Simulation summary

orthorhombic rubidium calcium chloride RbCa<sub>2</sub>Cl<sub>5</sub> in Immm by HSE => computed VBM–CBM gap 6.21 eV
orthorhombic Ba<sub>2</sub>Sr<sub>2</sub>Li<sub>3</sub>AgAs<sub>4</sub> in Imm2 by GGA-PBEsol => computed VBM–CBM gap 0.69 eV
orthorhombic FeNi<sub>4</sub> intermetallic in Immm, under biaxial strain of +3% in the (100) plane by HSE => computed VBM–CBM gap 0.00 eV
cubic Mn<sub>2</sub>FeGa, under biaxial strain of -1% in the (001) plane by PBEsol+DMFT => computed VBM–CBM gap 0.00 eV
YTi2Mn3 in P4/mmm, on the lattice of YTi2Ru3 by mBEEF (remark: doubtful) => computed VBM–CBM gap 0.00 eV
rhombohedral CdHg<sub>3</sub>S<sub>3</sub>Se in R3m by GGA-PBEsol => computed VBM–CBM gap 0.00 eV
monoclinic Nb<sub>5</sub>Ga intermetallic in P2/m, uniaxially strained by +0.75% along [100] by HSE => computed VBM–CBM gap 0.00 eV
tetragonal Y<sub>2</sub>AsN in P4/mmm, at 10 GPa by vdW-DF3-opt2 => computed VBM–CBM gap 0.00 eV
cubic ZrO2 in Fm-3m by r²SCAN => computed VBM–CBM gap 3.89 eV; vs experimental value: band gap 5.8 eV (cubic fluorite, indirect)
Y4Rh3Pd in P4/mmm by HSE => computed VBM–CBM gap 0.00 eV
rhombohedral tungsten vanadium molybdenum carbide W<sub>2</sub>VMoC<sub>4</sub> in R3m by GGA-PBEsol => computed VBM–CBM gap 0.00 eV
stannite-type copper manganese tin selenide, under biaxial strain of +1% in the (001) plane by N12 => computed VBM–CBM gap 0.00 eV; vs experimental value: unstrained Cu2MnSnSe4 (kesterite, I-4): band gap 0.88 eV (direct)
trigonal aluminum lead oxide AlPbO<sub>3</sub> in P-31m, uniaxially strained by +1% along [11-20] by HSE12 => computed VBM–CBM gap 1.78 eV
K2Te in Fm-3m, +1.5% uniaxial strain along [001] by HSE => computed VBM–CBM gap 2.88 eV
trigonal strontium lutetium zinc silicide SrLuZn<sub>2</sub>Si<sub>2</sub> in P-3m1 by r²SCAN => computed VBM–CBM gap 0.00 eV
YScGa in P4/nmm by GGA-PBEsol => computed VBM–CBM gap 0.00 eV
PtCl3I in C2/m by TASK => computed VBM–CBM gap 0.80 eV
tetragonal indium bismuth antimonide In<sub>4</sub>BiSb<sub>3</sub> in I4mm, at 1.5 GPa by r2SCAN-L => computed VBM–CBM gap 0.00 eV
monoclinic Mg<sub>3</sub>Zn<sub>3</sub>S<sub>2</sub>Te<sub>3</sub>Se in Cm, uniaxially strained by -2% along [010] by GGA-PBEsol => computed VBM–CBM gap 1.29 eV
Mg2Cd5STe6 in R3m, +2.4% biaxial strain in the (0001) plane, other dimensions held by GW (G₀W₀@r2SCAN) => computed VBM–CBM gap 1.34 eV
orthorhombic strontium lead hafnium oxide SrPbHf<sub>2</sub>O<sub>6</sub> in Imm2, uniaxially strained by +1% along [001] by r2SCANh => computed VBM–CBM gap 4.66 eV
In3Ga2P3As2 in Imm2, +1% biaxial strain in the (001) plane by HISS => computed VBM–CBM gap 1.59 eV
rhombohedral aluminum monoxycarbide in R-3m, at 12 GPa by HSE => computed VBM–CBM gap 2.01 eV
rhombohedral TiSiC<sub>2</sub> in R3m by sX-LDA => computed VBM–CBM gap 1.79 eV